Ca5ScMg6 in Immm was studied in DFT-r2SCAN, where its electrons per atom (filled shells, Sc 3d) equals 2.1 and its band centre from the Fermi level (filled shells, Sc 3d) equals -0.77 eV.
Within DFT-r2SCAN, BaNi4As2 in R-3m, rhombohedral is found to have an electrons per atom (filled shells, As 4p) of 4.1 and a band centre from the Fermi level (filled shells, As 4p) of -4.18 eV.